Calculated properties

With PET-OMat-S (machine-learned potential), we obtain for ordered In₀.₅Al₀.₅N in I-42d, tetragonal a ΔE relative to P3m1 of -89.90 meV per atom.

With GFN1-xTB (tight binding), we obtain for 2H-SiC in P63mc (started as wurtzite) a ΔE relative to P3m1 of 22.94 meV per atom.

With r2SCAN, we obtain for ordered Mg₀.₇₅Zn₀.₂₅O in Pm-3m, cubic a ΔE relative to P3m1 of -78.33 meV per atom.

Calculations on zinc blende Si₀.₅Ge₀.₅ in F-43m, cubic with SCAN yield a ΔE relative to P3m1 of -6.84 meV per atom.

Calculations on delafossite CuAlO₂ in R-3m, rhombohedral with PBE yield a ΔE relative to P3m1 of -443.5 meV per atom.

With MS2, we obtain for zinc blende Sn₀.₅Ge₀.₅ (remark: doubtful: it includes the strain energy of another functional's geometry) a ΔE relative to P3m1 of -52.04 meV per atom.

With PW91, we obtain for Y₃ScO₆ in Cmc2₁, orthorhombic (remark: doubtful: it includes the strain energy of another functional's geometry) a ΔE relative to P3m1 of -45.12 meV per atom.

With Stillinger-Weber (force field), we obtain for ordered ZnS₀.₅Se₀.₅ in R3m, rhombohedral a ΔE relative to P3m1 of 1.10 meV per atom.